First-principles data

compound & space group & case & method & result \\
\hline
CN2Nb2Ta & P-6m2 & neutral missing niobium atom (V_Nb), (0001) biaxial strain ε = +1.5% (indexed on the ordered crystal's axes), 24 atoms per cell & DFT (PBEsol) & DOS within ~0.4 eV of E_F 0.330 states/eV per atom \\
CGa2Mn6N & P4/mmm & copper atom occupying a manganese lattice site (Cu_Mn) (next to 2 N), Cu doping level: 16.7% & r2SCAN meta-GGA & DOS within ~0.4 eV of E_F 0.518 states/eV per atom; DOS spin polarization near E_F -27.37 %; net μ_spin per cell 14.2 μB; maximum spin magnetic moment on a single atom 3.074 μB \\
GeIn2Te4 & - & neutral missing indium atom (V_In) in a sheet, calculated in a cell of 28 atoms & r2SCAN meta-GGA & DOS within ~0.4 eV of E_F 0.365 states/eV per atom \\
Fe2Ni3Pt3 & P-4m2 & neutral antisite nickel on the iron sublattice (Ni_Fe) (next to 4 Ni and 8 Pt), 32-atom supercell at -2% (001) epitaxial strain & DFT (PBEsol) & DOS within ~0.4 eV of E_F 1.010 states/eV per atom; DOS spin polarization near E_F -35.55 %; net μ_spin per cell 33.64 μB; maximum spin magnetic moment on a single atom 2.997 μB \\